Crystal	Symmetry	System	Method	Spread in axial thermal expansivity (largest minus smallest) from 300 to 1600 K, by molecular dynamics with a foundation-model potential [ppm/K]
Ni5Al6O14	C2/m, #12	temperature: 1600	PET-OMat	2.9